| crystal | symmetry | system | method | remark | result |
|---|---|---|---|---|---|
| SrCoAsO6 | P312 | (11-20) face, 7.3 Å thick film | r2SCAN | - | surface energy σ 0.80 J/m2 |
| BaSrPBr | R3m | (11-20) face, 6.8 Å thick film | r2SCAN | - | ionisation energy 3.05 eV |
| MoCoGa | I4mm | Mo(Ga)× defect, simulation box of 27 atoms | optPBE-vdW | doubtful | net μ_spin per cell 3.903 Bohr magnetons |
| InCl3 | - | Ti substituting for In in a sheet, 1 in 8 | HSE06 | doubtful | computed maximum gap around the Fermi energy 2.810 eV |